DFT results

With M06-HF, we obtain for KAl2TaO6 [No. 148] a calculated energy gap of 12.81 eV. Calculations on La2TaNbO8 [No. 5] (+0.8% biaxial strain in the (100) plane) with hybrid DFT (HSE06) yield a calculated energy gap of 5.46 eV. With HISS, we obtain for K2TaAlO6 [Fm-3m] (-4.5% uniaxial strain along [001], other dimensions held) a calculated energy gap of 0.00 eV. With rSCAN, we obtain for sodium niobate [No. 99] a calculated energy gap of 2.06 eV. Experiment gives NaNbO3 (Pbcm) a band gap of 3.4 eV (approximate typical value). Calculations on TiSn2S3Se3 [No. 146] (+2% uniaxial strain along [11-20]) with DFT (LDA) yield a calculated energy gap of 0.00 eV. With BEEF-vdW, we obtain for CoCu3 [No. 129] a calculated energy gap of 0.00 eV. With TASK, we obtain for Cd3Hg2SSe4 [No. 160] a calculated energy gap of 0.65 eV. Calculations on C10H7N3 [No. 2] (-1.2% biaxial strain in the (010) plane) with DFT (LDA) yield a calculated energy gap of 2.13 eV. Calculations on Ni7Cu2 [No. 12] with hybrid DFT (HSE06) (remark: doubtful: the cell isn't fully relaxed) yield a calculated energy gap of 0.00 eV. Calculations on Ba2SrY3Ag3Sn3 [Imm2] with HSE12 yield a calculated energy gap of 0.00 eV. Calculations on Rb2Li2ZrS4 [No. 21] with DFT (LDA) yield a calculated energy gap of 2.78 eV. Calculations on NiAs-type scandium monotelluride [No. 194] (-2.4% uniaxial strain along [11-20]) with HSE12s yield a calculated energy gap of 0.00 eV. Calculations on ordered In0.125Sc0.875N [No. 166] with GAM yield a calculated energy gap of 0.19 eV. Calculations on C18H10F2N2 [No. 14] with HSE06+D3 yield a calculated energy gap of 2.92 eV. With optB86b-vdW+SOC, we obtain for Cu3Au-type PtNi3 a calculated energy gap of 0.00 eV. With DFT (r2SCAN), we obtain for CaCoSb2 [No. 129] (at 2 GPa) a calculated energy gap of 0.00 eV.